DFT results

| Compound | Space group | Case | Method | Electron affinity [eV] | measured |
|---|---|---|---|---|---|
| ZrO2 | Pca21 | (100) surface, 5.3 Å film | HSE06@PBE | 2.90 | ZrO2 (phase not stated): electron affinity = 2.07 eV |